Calculated properties

LuTe3(001) in P21/m, No. 11; r2SCAN+D4; WF 6.19 eV
Mo2C in Pnnm, (110) surface; r²SCAN; WF 3.79 eV; vs measured: Mo2C (phase not stated): work function = 4.74 eV
Pd5Au4Al(100) in Cmmm, No. 65; PBEsol; WF 5.20 eV
NaLa7Zr6N14(3-1-24) in R-3, No. 148; r²SCAN; WF 1.66 eV
Eu2Pd3Ag14(10-11) in R-3m, No. 166; r²SCAN; WF 3.79 eV
InNb2MoO6(100) in Amm2, No. 38; r²SCAN; WF 5.21 eV
Hg2Nb8N7(0001) in P-3m1, No. 164; r²SCAN; WF 4.81 eV
Pt2RhSi in Cmcm, (021) surface; r²SCAN; WF 4.87 eV
YPd2Sn in Fm-3m, (331) surface; r²SCAN; WF 3.31 eV
TiTaB3 in Cmcm, (010) surface; PBEsol; WF 4.48 eV
BaLaNd3Au4(001) in Pmmn, No. 59; r²SCAN; WF 2.20 eV
V3Ni9Cu3Ga(001) in P21/m, No. 11, spin-paired calculation; r²SCAN; WF 5.01 eV
Ti2Pt2AlSb in P-4m2, (100) surface; r²SCAN; WF 4.13 eV
Au2CuAl in Fm-3m, (211) surface; PBEsol; WF 4.78 eV
Ir2Ge5(10-1) in C2/c, No. 15; r²SCAN; WF 4.56 eV
LaSc4O6 in Cmcm, (130) surface; r²SCAN; WF 2.44 eV
Ba4La2Cu4Ta2O17(112) in P4/mmm, No. 123; r²SCAN; WF 4.93 eV
Y2Zn in Pnma, (101) surface; r²SCAN; WF 3.25 eV
TiAuB(0001) in P-3m1, No. 164; r²SCAN; WF 3.85 eV
Nd2Ni2In(211) in P4/mbm, No. 127, spin-paired calculation; r²SCAN; WF 3.34 eV
Ti2TaC2N(10-10) in P63/mmc, No. 194; r²SCAN; WF 3.72 eV
ThPt5Si(113) in P4/mmm, No. 123; r²SCAN; WF 4.68 eV
LaGe3 in R-3m, (01-15) surface; r²SCAN; WF 3.76 eV
Co7Ge2(01-13) in P-3m1, No. 164; r²SCAN; WF 4.82 eV